Simulation summary

| formula | space group | system | functional | remark | minimum distance from Sb to its nearest neighbors [Å] |
|---|---|---|---|---|---|
| Sb2Te3 | R-3c | -1% uniaxial strain along [1-100] | r2SCAN | doubtful: the cells may differ in a second way, such as a distortion that only some of them made, so their differences needn't come from the stated change | 2.872 |